{"formula": "hexagonal La2O3", "sg": "P-3m1, No. 164", "case": "Mo_{i}", "xc": "r²SCAN with HSE06 band edges", "remark": "a lower state may be missing; a further charge may be stable", "maximum stable charge state, q_max [e]": 6, "q_min (lowest stable charge state) [e]": 0.00}
{"formula": "the gas-phase dissociation MnO2Cl → MnO2 + Cl", "xc": "CCSD(T)//ωB97X-D3(BJ)", "remark": "not checked against measurements; some of this molecule's thresholds have a large triples correction; a ground state's spin is unsure; spin-contaminated", "BDE at 0 K [eV]": 3.43}
{"formula": "SiO* dissociation to O* + Si* over Si-terminated Mo3Si(110)", "xc": "harmonic transition-state theory on r²SCAN+rVV10//rev-vdW-DF2", "remark": "the same calculation in rev-vdW-DF2 missed its lab check on barriers", "log10 of the forward rate constant in s⁻¹ at 200 °C": 3.7, "log10 of the forward rate constant in s⁻¹ at 300 °C": 5.2, "log10 of the forward rate constant in s⁻¹ at 400 °C": 6.3, "log10 kb (s⁻¹ per site, unit coverages) at 300 °C": 7.4, "log10 of the reaction probability per incident gas molecule at 300 °C": 0.0}
{"formula": "the gas-phase dissociative electron attachment e⁻ + CuMe2 → CuMe⁻ + CH3", "xc": "r²SCAN-D4//ωB97X-D3(BJ)", "remark": "not checked against measurements; the double hybrid and the other functionals disagree", "minimum energy thermochemically required for the reaction at 0 K [eV]": 0.89}